Computed values

titanium oxide TiO2 (space group #152), F_{O} defect, 1 in 18 by PBE → substitution energy 0.69 eV
O3SeSn2 (space group #166), P_{Se} defect, 1 in 4 by PBEsol → substitution energy 2.26 eV